When the oxidative addition reaction Pt(CH$_3$)$_2$ + PH$_3$ → PtH(CH$_3$)$_2$(PH$_2$) in the gas phase is calculated with ωB97X-D3(BJ) (remark: a species has a lower, rearranged form; a species is a high-lying triplet, not what would really form), the P-H distance (broken bond, in the product) is 2.83 Å, the P-H Mayer bond order (broken bond, in the product) is 0.00, the Pt-P distance (new bond in the product) is 2.28 Å, the Pt-P Mayer bond order (new bond in the product) is 0.99, the Pt-H distance (new bond in the product) is 1.59 Å and the Pt-H Mayer bond order (new bond in the product) is 0.89.